Computed values

Q: What does B3LYP-D4/C-PCM give for the first intermediate in the aqueous cleavage of the Si-Si bond of SiH3-SiH3 (a cluster model of silicon) by F⁻ (6 further explicit waters, etchant at 1 mol/L, associative path; at this point: adduct)?
A: The Si–Si(leaving group) distance is 2.353 Å, the new Si–F bond length is 1.945 Å and the angle between the newly formed bond and the leaving-group bond is 84 deg.

Q: What does B3LYP-D4/C-PCM give for the transition state in the aqueous oxidation of the Si-Si bond of Si(BH3⁻)(SiH3)(OH)-SiH3 (a cluster model of silicon with boron) by peracetic acid (3 further explicit waters, etchant at 1 mol/L, one-step oxidation; at this point: 2 Si-O bonds form, Si-Si breaks, O-O breaks and 2 H transfers)?
A: The Si–Si(leaving group) distance is 2.388 Å, the magnitude of the imaginary frequency ν‡ is 478 cm-1, the Si-O distance (forming bond) is 2.800 Å and the angle between the forming bond and the leaving-group bond is 40 deg.

Q: What does B3LYP-D4/C-PCM give for the intermediate in the aqueous oxidation of the Si-Si bond of Si(SiH3)3-SiH3 (a cluster model of silicon) by H2O2 with F⁻ (3 further explicit waters, etchant at 1 mol/L, its parts already together, multistep oxidation; at this point: with the bond broken and nothing in its place)?
A: The Si–Si(leaving group) distance is 3.187 Å.

Q: What does B3LYP-D4/C-PCM give for the second transition state in the aqueous cleavage of the Si-Si bond of SiH(OH)2-SiH3 (a cluster model of silicon) by HF2⁻ with NH4⁺ (3 further explicit waters, etchant at 1 mol/L, its parts already together, associative path; at this point: Si-Si breaks)?
A: The Si–Si(leaving group) distance is 3.174 Å and the magnitude of the imaginary frequency ν‡ is 116 cm-1.

Q: What does B3LYP-D4/C-PCM give for the transition state in the aqueous oxidation of the Si-Si bond of SiF-Si at a corner of a ten-atom cage cut from silicon and capped with H, as on a (111) face (a cluster model of silicon) by H2SO5 (3 further explicit waters, etchant at 1 mol/L, its parts already together, one-step oxidation; at this point: 2 Si-O bonds form, Si-Si breaks, O-O breaks and 2 H transfers)?
A: The Si–Si(leaving group) distance is 2.422 Å, the magnitude of the imaginary frequency ν‡ is 443 cm-1, the Si-O distance (forming bond) is 1.827 Å and the angle between the forming bond and the leaving-group bond is 76 deg.

Q: What does B3LYP-D4/C-PCM give for the intermediate in the aqueous cleavage of the Si-Si bond of SiHF2-SiH3 (a cluster model of silicon) by acid hydrolysis with H3O⁺ (3 further explicit waters, etchant at 1 mol/L, associative path; at this point: adduct)?
A: The Si–Si(leaving group) distance is 2.354 Å, the new Si–O bond length is 1.718 Å and the angle between the newly formed bond and the leaving-group bond is 117 deg.

Q: What does B3LYP-D4/C-PCM give for the second intermediate in the aqueous cleavage of the Si-Si bond of SiH3-SiH3 (a cluster model of silicon) by F⁻ (4 further explicit waters, etchant at 1 mol/L, associative path; at this point: with the bond broken and a new group on the center)?
A: The Si–Si(leaving group) distance is 4.090 Å, the new Si–F bond length is 1.666 Å and the angle between the newly formed bond and the leaving-group bond is 97 deg.

Task: estimate the B3LYP-D4/C-PCM result for the second transition state in the aqueous cleavage of the Si-Si bond of Si(OH)2-Si on an edge of a ten-atom cage cut from silicon and capped with H, as on a (100) face (a cluster model of silicon) by OH⁻ with N(CH3)4⁺ (3 further explicit waters, etchant at 1 mol/L, its parts already together, associative path; at this point: Si-Si breaks).
Answer: Si–Si(leaving group) distance 2.724 Å and magnitude of the imaginary frequency ν‡ 118 cm-1